When Rh-on-Rh(100) thermal ALD (Rh(hfac)(CO)<sub>2</sub> → B<sub>2</sub>H<sub>6</sub>) (doses: 10 Pa for 2 s then 100 Pa for 10 s, with 5 s purges, hfac: hexafluoroacetylacetonate) is calculated with a mean-field microkinetic model on optB88-vdW//rev-vdW-DF2 (worse than guessing on published processes) (remark: this model missed its lab check; the model has no sink for the precursor's carbon, so any that stays limits growth; saturation is unsure, as dense layers rebuild the surface; no growth of Rh, with solid B2O3 favoured; that may be false, as this functional puts deposition too far uphill), the net growth per cycle (GPC) of Rh at 100 °C is 0.0060 atoms/nm².